Simulation summary

tetragonal PtRuHfSi2 [I-4m2], neutral antisite Hf on the Ru sublattice (HfRu), 45-atom supercell, referenced to the pure elements by HSE (remark: doubtful: it includes the strain energy of another functional's geometry) -> defect formation energy 2.11 eV
Sr2Rh5Ge4 [Fmmm], Al substituting for Ge, 1 in 12 by r²SCAN -> substitution energy -0.29 eV
tetragonal AlGa2AgLa [I-4m2], (100) surface plane, film 6.4 angstroms in thickness by SG4 -> density of states within about 0.2 eV of the Fermi level 0.566 states/eV per atom
monoclinic Al2Ga3N2As3 [Cm], Hg on the Al site (HgAl) (next to 2 N), 1/8 substitution by r²SCAN (remark: doubtful: it includes the strain energy of another functional's geometry) -> substitution energy 2.45 eV
orthorhombic NiTiP [Pnma], Co on the Ni site (CoNi), 1/8 substitution by HISS -> density of states within about 0.4 eV of the Fermi level 0.403 states/eV per atom
Sr3Au2Sn [P4/mmm], (110) surface, 10.7 Å film by HSE12 -> work function 2.66 eV
hexagonal TaTi5 [P-62m], (10-10) surface plane, film 4.3 angstroms in thickness by r²SCAN (remark: doubtful: it includes the strain energy of another functional's geometry) -> surface energy 1.90 J/m2
trigonal dihafnium sulfide [P-3m1], (11-20) surface plane, film 10.3 angstroms in thickness by HSE -> theoretical band gap 0.00 eV
FeAsTe [P21/c] by r²SCAN -> lattice constant a 6.199 Å, lattice constant b 6.099 Å, lattice constant c 6.224 Å, density 7.993 g/cm³, mean distance to the nearest neighbour 2.401 Å, β of the conventional cell 114.2 °; vs experimental value: density = 7.98 g/cm³ (arsenopyrite type, 298 K, X-ray density)
YGa3Al2 [P-3m1], (11-20) surface, 6.8 Å film by GGA-PBEsol -> surface energy 1.06 J/m2
rhombohedral GeRhTe3 [R-3] by rVV10 (remark: doubtful: it relaxed to a cell whose proportions differ from the given one's by over 8%; without LO-TO splitting) -> top optical phonon 259 cm-1
LiScSi2O6 [C2/c], (001) surface, 5.0 Å film by HISS (remark: doubtful: it includes the strain energy of another functional's geometry) -> surface energy 1.53 J/m2
kotulskite (palladium monotelluride) [P63/mmc], (11-20) surface plane, film 8.3 angstroms in thickness by r²SCAN -> density of states within about 0.2 eV of the Fermi level 0.502 states/eV per atom
trigonal Sn2TaS3Se3 [P3m1] by HSE06+D3(BJ) -> energy of formation -0.65 eV/atom
cubic MnCrV2 [Fm-3m] by r²SCAN -> energy of formation -0.06 eV/atom
tetragonal Co9GdSi2 [I41/amd], Pd on the Co site (PdCo) (12-fold site), 1/18 substitution by rMS-RPBEl -> density of states within about 0.4 eV of the Fermi level 0.953 states/eV per atom, spin polarisation near the Fermi level -47.24 %, net spin moment of the cell 33.17 μB, largest spin moment on one atom 6.750 μB
BaPd2Sb2 [P4/nmm], (100) surface, 4.7 Å film by r²SCAN+SOC -> density of states within about 0.2 eV of the Fermi level 0.503 states/eV per atom
rhombohedral Pd3PtSr2 [R-3m], neutral missing Pd atom (VPd), 24-atom supercell, referenced to the pure elements by r²SCAN+D3(BJ)-ATM -> defect formation energy 1.85 eV
cubic CoSiGe [F-43m] by HSE -> volume 13.3 Å³/atom
orthorhombic SnGeCSi5 [P222] by WC -> density of states within about 0.4 eV of the Fermi level 0.202 states/eV per atom
monoclinic CdAuCsSe2 [C2/m] by SCAN+rVV10 -> theoretical widest gap near the Fermi level 2.126 eV, theoretical gap between filled and empty levels 2.126 eV
half-Heusler PdMgSb [F-43m], (110) surface plane, film 19.9 angstroms in thickness by rMGGAC -> density of states within about 0.2 eV of the Fermi level 0.406 states/eV per atom
tetragonal MoTa8 [I4/mmm], (101) surface plane, film 12.3 angstroms in thickness by r²SCAN+rVV10+SOC -> work function 3.94 eV
LiCoSO4F [P-1], Fe substituting for Co (site 1 of 2), 1 in 4 by AM05 (remark: doubtful) -> theoretical widest gap near the Fermi level 0.662 eV